First-principles data

## MgO (Fm-3m), vacancy of Mg next to interstitial H, in its lowest form at each charge
HSEsol results
remark: not checked against measurements
acceptor ionization energy (0/-): 0.68 eV
pressure coefficient of the (0/-1) transition level relative to the valence band maximum: 4 meV/GPa
pressure coefficient of E_C − ε(0/-1): 59 meV/GPa

## (Zr_MoV_S) pair in suspended monolayer 2H-MoS2
HSE results
remark: such values missed their lab check
(-/2-) CTL above the VBM: 1.91 eV
(-/2-) CTL below the CBM: 0.31 eV
(-1/-2) transition level referenced to vacuum: -4.47 eV